At the HSE06 level, CaCoO₆Ru (space group P3̄1m) (remark: doubtful: the cells may be in different spin or electronic states, so their differences needn't come from the stated change) shows a net magnetic moment μ of 0.2 Bohr magnetons per atom. At the r2SCAN level, CoMn₂Ni₃ (space group P3m1) shows a net magnetic moment μ of 1.4 Bohr magnetons per atom.